Calculated properties

formula & symmetry & case & theory & remark & result \\
\hline
Pd4ScAs2 & P42/mnm & - & r2SCAN meta-GGA & - & ΔHf -0.65 eV per atom \\
CdBa2B2O6 & - & (100)-oriented slab, about 8 Å thick, with Pb for the outermost Ba & DFT-LDA & - & ionization potential (IP) 5.87 eV \\
PtY2Si & Amm2 & - & DFT (PBEsol) & - & lowest ω_opt(Γ) (< 0 if imaginary) 102.2 cm-1 \\
Zr12Ir2TeSe3 & P-6 & - & SOGGA & doubtful: it includes the strain energy of another functional's geometry & mixing enthalpy with respect to P-62m Zr6IrTe2 and P-62m Zr6IrSe2 4.704 meV/atom \\
Al2Ga2SrBa & P4mm & Li dopant on a Ga site (site 1 of 2), 1 in 8 & PET-MAD-S 1.6 (machine-learned potential) & - & substitution energy 1.33 eV \\
Sr6Hg4Sn3Ge & C2 & - & PET-MAD-S 1.6 (machine-learned potential) & - & speed of sound (shear waves, polycrystal) 1.786 km/s; elastic-constant Debye temperature TD 186.2 K \\
Nb2CSb & R-3m & (11-20) surface, 9.8 Å film & HSE06 hybrid DFT & doubtful: it includes the strain energy of another functional's geometry & surface energy σ 2.03 J/m² \\
Ta2Nb5 & - & (0001) film, about 13 Å thick ({111} on the underlying cubic axes) & r2SCAN meta-GGA & - & calculated bandgap 0.00 eV \\